ScF3(100) at its fivefold site, reaction Sc(CH3)2* + F* + CH4(g) → Sc(CH3)3* + HF(g) at a top Sc atom (originally bonded to 5 F), 1.62 nm² cell / RPBE//r2SCAN+rVV10 (remark: not checked against measurements) / reaction energy of ligand uptake 2.92 eV
H-passivated Si<sub>0.5</sub>Ge<sub>0.5</sub>(100)-2×1 surface with one H atom per dimer atom, band of the bend of GeH bonded to Ge and two Si (mixed with the bend of GeH bonded to two Ge and Si; 4 modes per cell), 1.2 nm² cell / PBEsol (remark: not checked against measurements; one random arrangement of the alloy; rough, from few k-points) / infrared intensity per cell, sum of the two in-plane polarizations 1600 km/mol